Computed values

Compound  Symmetry  Method  Result
LuCo3B2  P6/mmm, #191  DFT-r2SCAN  ρ_calc 9.90 g/cm³; energy relative to competing phases 7 meV atom⁻¹; crystal binding energy relative to isolated atoms 5.59 eV atom⁻¹; D(EF) 0.35 per eV per atom
Li2MnReO6  R-3, #148  DFT-r2SCAN  ρ_calc 6.07 g/cm³; crystal binding energy relative to isolated atoms 5.11 eV atom⁻¹